[PBEsol] α-cristobalite SiO2(101) with 4.9 single silanols per nm², band of the antisymmetric C-H stretch of CH3 bonded to Si (6 modes per cell) at the reacting site before the step O-SiMe3* + Sn(NMe2)4 → O-Sn(NMe2)3* + SiMe3(NMe2) (earlier: SiMe3(NMe2) binds at O-H and loses NMe2 as HNMe2), 1.6 nm² cell (remark: such values missed their lab check in r2SCAN+rVV10): mean harmonic wavenumber weighted by IR intensity = 3036 1/cm